Crystal  System  Theory  Remark  ΔE<sub>el</sub> for the reaction [eV]  Reaction free energy at 200 °C with each gas at 1 bar [eV]  Reaction free energy at 300 °C with each gas at 1 bar [eV]  Reaction free energy at 400 °C with each gas at 1 bar [eV]
reaction Ni(iPr-dad)2(g) + Al(CH3)3(g) + 3/2 H2(g) → NiAl(s) + 2 iPr-dad(g) + 3 CH4(g)  iPr-dad: 1,4-diisopropyl-1,4-diazabutadiene  rev-vdW-DF2  this method missed its lab check, putting depositions too far uphill  -2.49  -3.39  -3.61  -3.82
reaction MoOCl4(g) + 4/3 NH3(g) → Mo(s) + 1/6 N2(g) + NO(g) + 4 HCl(g)  -  RPBE//rev-vdW-DF2  this method missed its lab check, putting depositions too far uphill  5.04  2.79  2.41  2.02